Calculated properties

GeZnO2 (Pmma, orthorhombic) / rev-vdW-DF2 / density: 4.544 g/cm³ / mean distance to the nearest neighbour: 2.029 Å / lattice constant a: 5.341 Å / lattice constant b: 5.383 Å / lattice constant c: 4.322 Å / mean distance from the Ge site to its 4 nearest neighbours: 2.093 Å
CaB6 (calcium boride) (Pm-3m, cubic), [001] axis strained uniaxially by -2.25% / DFT (r2SCAN) / density: 2.511 g/cm³ / mean distance to the nearest neighbour: 1.849 Å / shortest distance from B to its first shell of neighbours: 1.626 Å / longest distance from B to its first shell of neighbours: 1.747 Å / mean transverse strain: 0.033 %; vs experiment: unstrained CaB6 (Pm-3m): density 2.49 g/cm³ (298 K)
Sr2ZrSnO6 (P4/mmm, tetragonal) / DFT (PBEsol) / density: 5.806 g/cm³ / mean distance to the nearest neighbour: 2.212 Å / lattice constant a: 5.781 Å / lattice constant c: 4.117 Å / mean distance from the Sr site to its 5 nearest neighbours: 2.893 Å
ZrRuPBr (Pmm2) / DFT (PBE) / density: 5.404 g/cm³ / mean distance to the nearest neighbour: 2.623 Å / lattice constant a: 3.384 Å / lattice constant b: 3.603 Å / lattice constant c: 7.639 Å / mean distance from the Ru site to its 4 nearest neighbours: 2.476 Å
MnNbCl6 (P-31m, trigonal) / rev-vdW-DF2 / density: 3.070 g/cm³ / mean distance to the nearest neighbour: 2.426 Å / lattice constant a: 6.189 Å / lattice constant c: 5.880 Å / mean distance from the Cl site to its 2 nearest neighbours: 2.455 Å
InGaSc2N4 (P3m1, trigonal), P3m1-type order, 30% pairs of dissimilar atoms / DFT (PBEsol) / density: 4.996 g/cm³ / mean distance to the nearest neighbour: 2.043 Å / lattice constant a: 3.444 Å / lattice constant c: 21.39 Å
cubic perovskite KMgF3 (Pm-3m), -0.5% biaxial strain in the (110) plane / DFT (PBE) / density: 3.040 g/cm³ / mean distance to the nearest neighbour: 2.183 Å / shortest distance from Mg to its first shell of neighbours: 2.013 Å / longest distance from Mg to its first shell of neighbours: 2.021 Å / strain normal to the (110) plane: 0.305 %; vs experiment: unstrained KMgF3 (perovskite, Pm-3m): density 3.15 g/cm³ (single crystal, 293 K, bulk density)
ω-columbium (P6/mmm, hexagonal) / DFT (PBE) / density: 8.367 g/cm³ / mean distance to the nearest neighbour: 2.674 Å / lattice constant a: 4.888 Å / lattice constant c: 2.674 Å / mean distance from the Nb site to its first shell of neighbours: 2.998 Å; vs experiment: Nb (cubic, Im-3m): density 8.57 g/cm³ (298 K)
6H-SiC (P63mc), started as P63mc (form 2) / DFT (LDA) / density: 3.259 g/cm³ / mean distance to the nearest neighbour: 1.878 Å / lattice constant a: 3.067 Å / lattice constant c: 15.05 Å / shortest distance from Si to another atom: 1.877 Å; vs experiment: density 3.2 g/cm³ (α (6H)), a = 3.08, c = 15.1 Å (6H, 300 K)
LaIn2Sn (P4/mmm, tetragonal) / DFT (PBE) / density: 7.310 g/cm³ / mean distance to the nearest neighbour: 3.330 Å / lattice constant a: 4.709 Å / lattice constant c: 4.991 Å / mean distance from the In site to its 12 nearest neighbours: 3.397 Å
In2ScAlO6 (R-3, rhombohedral) / DFT (PBEsol) / density: 5.888 g/cm³ / mean distance to the nearest neighbour: 1.976 Å / lattice constant a: 5.363 Å / lattice constant c: 13.50 Å / mean distance from the In site to its 3 nearest neighbours: 2.096 Å
AlIn3Sb4 (P-43m, cubic) / DFT (PBE) / density: 5.118 g/cm³ / mean distance to the nearest neighbour: 2.778 Å / lattice constant a: 6.531 Å / mean distance from the Sb site to its 4 nearest neighbours: 2.829 Å
BaCaTi2O6 (P4/mmm, tetragonal) / DFT (PBEsol) / density: 5.144 g/cm³ / mean distance to the nearest neighbour: 2.096 Å / lattice constant a: 3.908 Å / lattice constant c: 7.801 Å / mean distance from the Ca site to its 12 nearest neighbours: 2.715 Å
In4Ga2NAs5 (C2) / DFT (PBEsol) / density: 5.755 g/cm³ / mean distance to the nearest neighbour: 2.369 Å / lattice constant a: 5.752 Å / lattice constant b: 17.22 Å / lattice constant c: 5.752 Å / β of the conventional cell: 90.35 °
HfTe2 (hafnium(IV) telluride) (P63mc, hexagonal) / PBE+D3(BJ) / density: 8.234 g/cm³ / mean distance to the nearest neighbour: 2.871 Å / lattice constant a: 3.882 Å / lattice constant c: 13.40 Å / mean distance from the Te site to its 3 nearest neighbours: 2.872 Å
Al2BN3 (P3m1, trigonal) / DFT (PBEsol) / density: 3.288 g/cm³ / mean distance to the nearest neighbour: 1.719 Å / lattice constant a: 2.947 Å / lattice constant c: 14.34 Å / mean distance from the B site to its 4 nearest neighbours: 1.713 Å
Cu2CdSiO4 (P-3m1, trigonal) / PBE+D3(BJ) / density: 5.870 g/cm³ / mean distance to the nearest neighbour: 2.001 Å / lattice constant a: 2.840 Å / lattice constant c: 13.43 Å / mean distance from the Si site to its 6 nearest neighbours: 1.858 Å
CrRh3 (Pm-3m, cubic) / DFT (PBE) / density: 10.94 g/cm³ / mean distance to the nearest neighbour: 2.685 Å / lattice constant a: 3.797 Å / mean distance from the Rh site to its 12 nearest neighbours: 2.685 Å
simple cubic arsenic / DFT (PBEsol) / density: 6.359 g/cm³ / mean distance to the nearest neighbour: 2.695 Å / lattice constant a: 2.695 Å / mean distance from the As site to its 6 nearest neighbours: 2.695 Å; vs experiment: As (gray, R-3m): density 5.78 g/cm³ (298 K)
Pb2CGe (P3m1) / DFT (PBEsol) / density: 8.492 g/cm³ / mean distance to the nearest neighbour: 2.438 Å / lattice constant a: 4.042 Å / lattice constant c: 13.79 Å / mean distance from the Pb site to its first shell of neighbours: 2.477 Å
HgTe (mercury(II) telluride) (F-43m, cubic) / DFT (r2SCAN) / density: 7.660 g/cm³ / mean distance to the nearest neighbour: 2.848 Å / lattice constant a: 6.578 Å / mean distance from the Te site to its 4 nearest neighbours: 2.848 Å; vs experiment: density 8.21 g/cm³ (zincblende), a = 6.429 Å (sphalerite, 298 K)
Mg2Pb (dimagnesium plumbide) (Fm-3m, cubic), [001] axis strained uniaxially by -1.5% / DFT (PBEsol) / density: 5.367 g/cm³ / mean distance to the nearest neighbour: 2.951 Å / shortest distance from Mg to its first shell of neighbours: 2.951 Å / longest distance from Mg to its first shell of neighbours: 2.951 Å / mean transverse strain: 0.458 %; vs experiment: unstrained Mg2Pb (antifluorite, Fm-3m): density 5.1 g/cm³
cubic lead(II) titanate (Pm-3m, cubic), relaxed from Pmmm / DFT (r2SCAN) / density: 8.230 g/cm³ / mean distance to the nearest neighbour: 2.133 Å / lattice constant a: 3.940 Å / shortest distance from Pb to another atom: 2.786 Å; vs experiment: a = 3.961 Å (cubic perovskite); PbTiO3 (P4mm): density 7.9 g/cm³ (single crystal)
GaAl2As3 (P3m1, trigonal) / DFT (PBEsol) / density: 4.220 g/cm³ / mean distance to the nearest neighbour: 2.456 Å / lattice constant a: 4.014 Å / lattice constant c: 9.825 Å / mean distance from the As site to its 4 nearest neighbours: 2.458 Å